Task: estimate the DFT-r2SCAN result for tetragonal Hf2AgIn (space group P4/mmm).
Answer: volume 20 Å³ per atom